Calculated properties

* tetragonal Sn$_{4}$CoMn in P4/nbm: r²SCAN shear modulus μ 42.3 GPa, Young's modulus E 105 GPa
* hexagonal LaHCl$_{2}$ in P6$_{3}$/mmc: rev-vdW-DF2 net spin moment 0.00 μB/atom
* monoclinic Ag$_{3}$LiTe$_{2}$ in P2$_{1}$: r2SCAN+rVV10 calculated density 7.28 g/cm^3, energy relative to the most stable decomposition products 26 meV per atom, cohesive energy 3.02 eV per atom
* Li5Mn3N6 in P31m: r²SCAN calculated density 3.95 g/cm^3, cohesive energy 3.86 eV per atom, DOS(E$_{F}$) 0.228 per eV per atom
* RaBaTe2 in R-3m: HSEsol calculated smallest direct gap 2.61 eV, calculated density 5.83 g/cm^3, energy relative to the most stable decomposition products 2 meV per atom
* tetragonal Al$_{4}$RhMn$_{3}$ in P4/mmm: r²SCAN calculated density 5.68 g/cm^3, energy relative to the most stable decomposition products 27 meV per atom, cohesive energy 4.20 eV per atom, DOS(E$_{F}$) 0.38 per eV per atom
* hexagonal Ti$_{2}$CAs in P6$_{3}$/mmc: the RPA on formation and cohesion (on PBEsol's orbitals) E$_{coh}$ (RPA) 5.58 eV per atom
* rhombohedral InNaSe$_{2}$ in R-3m: PBE net spin moment 0.00 μB/atom
* rhombohedral Al$_{3}$Ni$_{4}$Mg in R-3m: r²SCAN calculated density 5.81 g/cm^3, cohesive energy 4.43 eV per atom, DOS(E$_{F}$) 0.447 per eV per atom
* tetragonal GdEuN$_{2}$ in P4/mmm: r²SCAN net spin moment 3.25 μB/atom
* orthorhombic SnCs$_{3}$F$_{5}$ in Cmc2$_{1}$: r2SCAN+rVV10 average volume per atom 23.9 Å³/atom
* CsClF2 in R-3m: r2SCAN+rVV10 bulk elastic modulus 25 GPa